Computed values

Pd$_8$GeSi$_3$ in Pm, monoclinic by DFT-PBEsol => formation energy from the elements -0.71 eV atom⁻¹
V4FeS8 in F-43m by DFT (r2SCAN) => formation energy from the elements -1.06 eV atom⁻¹